I6InSc (space group R3) by DFT (r2SCAN) => optical dielectric constant calculated with r2SCAN 4.68
MoO6Sc2 (space group P321) by DFT (r2SCAN) => optical dielectric constant calculated with r2SCAN 5.39
HfHgN2 (space group R-3m) by DFT (r2SCAN) => optical dielectric constant calculated with r2SCAN 8.59
NaSbSe2 (space group P2_1/c) by DFT (r2SCAN) => optical dielectric constant calculated with r2SCAN 10.54
BaCuLuSe3 (space group Cmcm) by DFT (r2SCAN) => optical dielectric constant calculated with r2SCAN 6.76
Zn4WN4Te (space group I-4) by DFT (r2SCAN) => optical dielectric constant calculated with r2SCAN 7.79
As4In4TeZn (space group Cc) by DFT (r2SCAN) => optical dielectric constant calculated with r2SCAN 11.45
BeZn2Si3As6 (space group C2) by DFT (r2SCAN) => optical dielectric constant calculated with r2SCAN 10.56
OsSiTe (space group Pmn2_1) by DFT (r2SCAN) => optical dielectric constant calculated with r2SCAN 17.74
ordered Mg0.5Hg0.5SnP2 (space group I-4) by DFT (r2SCAN) => optical dielectric constant calculated with r2SCAN 10.48
Al2BN3 (space group Cmc21) by DFT (r2SCAN) => optical dielectric constant calculated with r2SCAN 4.41
BaS4W (space group P2_1/c) by DFT (r2SCAN) => optical dielectric constant calculated with r2SCAN 5.09